{"formula": "tetragonal TiZn2Al", "sg": "P4/mmm", "xc": "r²SCAN", "total magnetic moment per atom [μB per atom]": 0.00}
{"formula": "hexagonal CaLa4Si3O13", "sg": "P63", "xc": "r²SCAN", "total magnetic moment per atom [μB per atom]": 0.00}
{"formula": "NaZn3V4O12", "sg": "R-3", "xc": "r2SCAN+U", "total magnetic moment per atom [μB per atom]": 0.15}
{"formula": "orthorhombic Zr3Ni4As4", "sg": "Immm", "xc": "r²SCAN", "total magnetic moment per atom [μB per atom]": 0.00}
{"formula": "monoclinic GaAlS3", "sg": "Cc", "xc": "HSE", "total magnetic moment per atom [μB per atom]": 0.00}
{"formula": "trigonal Ca3Fe3SbSi2O14", "sg": "P321", "xc": "r2SCAN+U+rVV10", "remark": "the magnetic order is undecided", "total magnetic moment per atom [μB per atom]": 0.22}
{"formula": "orthorhombic MgTi3O", "sg": "Cmcm", "xc": "r²SCAN", "remark": "the magnetic order is undecided", "total magnetic moment per atom [μB per atom]": 0.00}
{"formula": "cubic SrCu3Mn4O12", "sg": "Im-3", "xc": "r2SCAN+U+rVV10", "total magnetic moment per atom [μB per atom]": 0.45}
{"formula": "BaMg2(PO4)2", "sg": "R-3", "xc": "r²SCAN", "total magnetic moment per atom [μB per atom]": 0.00}
{"formula": "tetragonal Sc3Si2", "sg": "P4/mbm", "xc": "r²SCAN", "remark": "the magnetic order is undecided", "total magnetic moment per atom [μB per atom]": 0.12}
{"formula": "6H-Ba3Fe2TeO9", "xc": "r2SCAN+U", "total magnetic moment per atom [μB per atom]": 0.00}
{"formula": "Hf2Nb2C3", "sg": "C2/m", "xc": "r²SCAN", "total magnetic moment per atom [μB per atom]": 0.00}
{"formula": "CaLaNi", "sg": "Cmcm", "xc": "r²SCAN", "total magnetic moment per atom [μB per atom]": 0.00}
{"formula": "orthorhombic Ti3GaC", "sg": "Cmcm", "xc": "r²SCAN", "total magnetic moment per atom [μB per atom]": 0.00}
{"formula": "orthorhombic Cs2Th2S5", "sg": "Cmce", "xc": "r2SCAN+rVV10", "total magnetic moment per atom [μB per atom]": 0.00}
{"formula": "rhombohedral KNdTe2", "sg": "R-3m", "xc": "r2SCAN+rVV10", "remark": "4f moments left out", "total magnetic moment per atom [μB per atom]": 0.00}
{"formula": "α-BaAl2Ge2", "xc": "r2SCAN+rVV10", "total magnetic moment per atom [μB per atom]": 0.00}
{"formula": "Mg5Se4S", "sg": "I-4m2", "xc": "HSEsol", "total magnetic moment per atom [μB per atom]": 0.00}
{"formula": "orthorhombic BaPdS2", "sg": "Cmcm", "xc": "HSE", "total magnetic moment per atom [μB per atom]": 0.00}
{"formula": "cubic Pt2ZrSn", "sg": "Fm-3m", "xc": "r²SCAN", "total magnetic moment per atom [μB per atom]": 0.00}
{"formula": "orthorhombic RbCuZrTe3", "sg": "Cmcm", "xc": "r²SCAN", "total magnetic moment per atom [μB per atom]": 0.00}
{"formula": "triclinic Ga2Si2O7", "sg": "P-1", "xc": "r²SCAN", "total magnetic moment per atom [μB per atom]": 0.00}
{"formula": "Fe2P2O7", "sg": "P21/c", "xc": "r2SCAN+U", "total magnetic moment per atom [μB per atom]": 0.00}
{"formula": "tetragonal Ga2SnTe", "sg": "I-42d", "xc": "r²SCAN", "total magnetic moment per atom [μB per atom]": 0.00}
{"formula": "DyTaN2", "sg": "Pnma", "xc": "r²SCAN", "remark": "4f moments left out", "total magnetic moment per atom [μB per atom]": 0.00}
{"formula": "MgCdZn2Se4", "sg": "I-42m", "xc": "r2SCAN+rVV10", "total magnetic moment per atom [μB per atom]": 0.00}
{"formula": "tetragonal Ca2ZrO4", "sg": "P4122", "xc": "r²SCAN", "total magnetic moment per atom [μB per atom]": 0.00}
{"formula": "hexagonal Sr3Ta6Si4O26", "sg": "P-62m", "xc": "HSE", "total magnetic moment per atom [μB per atom]": 0.00}
{"formula": "rhombohedral Zr8N5", "sg": "R-3m", "xc": "r²SCAN", "total magnetic moment per atom [μB per atom]": 0.00}
{"formula": "B33 ZrPd", "xc": "revTPSS", "total magnetic moment per atom [μB per atom]": 0.00}
{"formula": "K2HgGeTe4", "sg": "I-42m", "xc": "HSE", "total magnetic moment per atom [μB per atom]": 0.00}
{"formula": "Ni4SnAs3", "sg": "P-6m2", "xc": "r²SCAN", "total magnetic moment per atom [μB per atom]": 0.00}